Simulation summary

compound	symmetry	functional	result
Hf2ZrCu	P4/mmm, no. 123	r2SCAN	crystal density 10.80 g/cm3; avg. NN distance rNN 2.899 Å; lattice parameter a 3.170 Å; lattice parameter c 7.833 Å; average Cu-site bond length (8 nearest neighbors) 2.816 Å
Fr2BaCl4	I4/mmm, no. 139	HSE06	crystal density 3.758 g/cm3; avg. NN distance rNN 3.116 Å; lattice parameter a 5.979 Å; lattice parameter c 17.93 Å; average Ba-site bond length (6 nearest neighbors) 2.996 Å